At the TASK level, an oxygen vacancy (V_O) in the vicinity of the β-Ga2O3(010)/amorphous SiO2 interface (0.8 Å into the β-Ga2O3 from interface 1, at a site bonded to 2 Ga + 1 Si) (remark: one site in one model; a metastable level in HSE06; includes a wider rearrangement of the stack; the same calculation in HSE06 missed its lab check) shows a Fermi-level position of the +2/+1 charge-state crossover above the β-Ga2O3 VBM of 2.19 eV.